DFT (PBEsol) run on monoclinic Ge3Si3N8 (space group Pm), -1% uniaxial strain along [001] finished: electron effective mass = 0.37 electron masses